Crystal  System  Method  Remark  Bader charge of F (ground state) [e]  Bader charge of F (with the core hole, counting its charge) [e]  Adsorbate's gain of Bader electrons with the core hole (which overstates the charge transfer)
clean (001)-oriented monoclinic HfO₂ surface  F atom (bonded to 2 Hf of the surface) of reacted MoF6 (split into F4Mo (on Hf and O) and 2 × F (on Hf)), coverage 0.95 per nm²  r²SCAN on r²SCAN+rVV10 geometries  the surface is metastable, as it has a lower form; other products may be lower  -0.74  0.00  0.22